compound; symmetry; theory; lowest optical phonon at the zone centre (negative if imaginary) [cm⁻¹]
Ca2Rh2Sb; C2/c, monoclinic; DFT (PBEsol); 83.88
Sn3S5Se; P31m, trigonal; rVV10; 60.86
MoMnIrSi; F-43m, cubic; DFT (PBEsol); 199.8
Mg3Pd4Al2; P-3m1, trigonal; DFT (PBEsol); 76.29
V2Pt3Pd; Cmmm, orthorhombic; DFT (PBEsol); 96.93
V4AuAsN2; P-6m2; DFT (PBEsol); 74.76
Co5Pt4Ni4; I4/m, tetragonal; EAM (force field); 69.18
RuPd5GeSi2; Amm2, orthorhombic; PET-OMAD-S (machine-learned potential); -45.13